First-principles data

Formula & Case & Theory & Remark & Result \\
\hline
non-crystalline Ga-Zn oxide of metal composition Ga:Zn = 1:5 & Zn atom (bonded to 4 O; 2.92 Å from the defect) at an O vacancy holding one H (charge +1; as H on metal; the missing O was bonded to 5 Zn; nearest metals Zn at 2.1 Å, Zn at 2.1 Å, Zn at 2.4 Å, Zn at 2.4 Å and Zn at 2.8 Å) & HSE06 on r2SCAN geometries & such values missed their lab check; a learned potential made the glass & ⁶⁷Zn NQCC (C_Q) 35.4 MHz \\
non-crystalline In-Zn oxide of metal composition In:Zn = 1:5 & Zn atom (bonded to 4 O; 3.89 Å from the defect) at an O vacancy (charge 0; the missing O was bonded to 4 Zn; nearest metals Zn at 1.6 Å, Zn at 1.7 Å, Zn at 1.8 Å, Zn at 2.0 Å and Zn at 3.4 Å) & r2SCAN & such values missed their lab check; a learned potential made the glass & ⁶⁷Zn NQCC (C_Q) 16.1 MHz; η (EFG) 0.43 \\